Calculated properties

Compound & Case & Theory & Remark & Initial-state O 1s binding-energy shift (relative to its element's mean in the defect-free film) [eV] & Initial-state O 1s binding-energy shift (relative to the same atom without the defect) [eV] \\
\hline
amorphous InGaZnO4 (a-InGaZnO4) & O atom (bonded to 4 Zn; 2.43 Å from the defect) at an O vacancy (charge 0; the missing O was bonded to 1 In, 1 Ga and 2 Zn; nearest metals Zn at 1.5 Å, Ga at 2.0 Å, Zn at 2.3 Å, In at 2.9 Å and Ga at 3.3 Å) & r²SCAN & not checked against measurements; a learned potential made the glass; with the core hole its sign may differ & 0.67 & 0.56 \\